Computed values

formula  case  theory  remark  result
the gas-phase dissociation TaCl2(NMe2) → TaCl2 + NMe2  -  CCSD(T)//ωB97X-D3(BJ)  not checked against measurements; a ground state's spin is unsure  bond dissociation energy at 0 K 4.09 eV
β-Si3N4(0001) with 6.0 NH2 and 6.0 NH per nm²  reaction N-Hf(NH2)(NMe2)2* + NH3 → N-Hf(NH2)2(NMe2)* + HNMe2 (co-reactant's ligand exchange; following N-H* + Hf(NMe2)4 → N-Hf(NMe2)3* + HNMe2 and then N-Hf(NMe2)3* + NH3 → N-Hf(NH2)(NMe2)2* + HNMe2; the grafted Hf is bonded to one NH and one NH2 of the surface), 1.50 nm² cell  transition-state theory on rev-vdW-DF2//r2SCAN+rVV10  r2SCAN+rVV10 missed its lab check on barriers; the products lie above the transition state  log10(k/s⁻¹) from the adsorbed state at 300 °C 7.7; log10(k/s⁻¹) from the adsorbed state at 400 °C 8.5